amorphous indium-gallium oxide (2:1 In:Ga), In atom (bonded to 4 O and 1 H; to 6 O without the defect; 1.93 Å from the defect) at interstitial H (charge -1; as H on metal; nearest metals In at 1.8 Å, In at 1.9 Å, In at 2.9 Å, In at 3.0 Å and Ga at 3.7 Å)
functional: r2SCAN meta-GGA
remark: not checked against measurements; a learned potential made the glass; usually not the lowest form at this charge; without the cell's charged background, about 0.2 eV higher per unit of positive charge; with the core hole its sign may differ
ΔEB(In 1s, initial state) with respect to the pristine-film In average: 0.44 eV
initial-state In 1s core-level shift (CLS) from the same atom's binding energy in the pristine structure: -0.18 eV